| crystal | space group | method | E_f [eV per atom] |
|---|---|---|---|
| WNi2Ag | P4/mmm, no. 123 | r2SCAN meta-GGA | 0.2 |